DFT results

Within GGA-PBEsol, the (10-10) face of hexagonal ScAuO₂ (P6₃/mmc) (film 5.6 angstroms in thickness) is found to have a surface energy γ of 0.75 J m⁻².

Within r2SCAN meta-GGA, the (1 0 0) face of permingeatite (Cu₃SbSe₄) (film 5.6 angstroms in thickness) is found to have a work function Φ of 5.34 eV.

Within GGA-PBE, the (0 1 0) face of orthorhombic Mo₂WTa₂ (Fmmm) (film 6.8 angstroms in thickness) is found to have a calculated bandgap energy of 0.00 eV.

Neutral antisite chromium on the niobium sublattice in cubic Laves phase Cr₂Nb (24-atom host supercell) was studied in GGA-PBE, where its density of electronic states g(E) within roughly 0.4 eV on either side of the Fermi level equals 1.063 states/eV per atom, its spin polarisation of the electronic states near the Fermi level equals 13.03 %, its total magnetic moment per cell equals 3.442 Bohr magnetons and its largest local spin magnetic moment μ_spin equals 2.271 Bohr magnetons.

Within GGA-PBEsol, the (0 1 0) face of orthorhombic GaMn₂B (Pmn2₁) (film 19.4 angstroms in thickness) is found to have a net spin moment of 0.98 μB/atom.

monoclinic GaLiCs₂H₄F₂ (C2/m) was studied in GGA-PBEsol, where its mean separation ⟨d⟩ between fluorine and its 2 closest neighbors equals 2.010 Å and its mean separation ⟨d⟩ between hydrogen and its 2 closest neighbors equals 1.876 Å.

Within GGA-PBE, the (11-20) face of hexagonal LiBC (lithium borocarbide) (P6₃/mmc) (film 4.1 angstroms in thickness) is found to have an average nearest-neighbour interatomic distance of 1.687 Å, a film thickness t from the outermost nuclear positions of 3.695 Å and a shortest interatomic distance of 1.411 Å.

Within LAK, orthorhombic TiHf₂SrBa₂O₉ (Cmmm) (remark: doubtful: it includes the strain energy of another functional's geometry) is found to have a formation enthalpy of -3.65 eV per atom.

Within GGA-PBEsol, orthorhombic AlAgSeS (I2₁2₁2₁) is found to have a formation enthalpy of -0.66 eV per atom.

Within HSE06 hybrid DFT, the (010) surface of Li2AgCl3 (Immm) (5.2 Å film) is found to have an EA of 2.28 eV.

Within GGA-PBE, pyrite-type RhSe2 (Pa-3) is found to have a density of electronic states g(E) within roughly 0.4 eV on either side of the Fermi level of 0.673 states/eV per atom.

Within GGA-PBEsol, monoclinic Ga₂InAlSbAs₃ (Pm) is found to have a formation enthalpy of -0.23 eV per atom.

Within PET-MAD-S 1.6 (machine-learned potential), KTlTiF6 (P3m1) is found to have a formation enthalpy of -3.30 eV per atom.

Within r2SCAN+rVV10, the (10-10) face of trigonal Ti₂ZrN₃ (P-3m1) (film 8.0 angstroms in thickness) (remark: doubtful: it includes the strain energy of another functional's geometry) is found to have a surface energy γ of 2.99 J m⁻².

Lead at the antimony position in cubic AuSb₂ (gold diantimonide) (Pa-3) (substituted fraction x = 1/16) was studied in GGA-PBE, where its substitution energy E_sub equals 0.12 eV.

Within GGA-PBEsol, cubic SrBa₃F₈ (Pm-3m) is found to have a bulk modulus B0 of 65 GPa.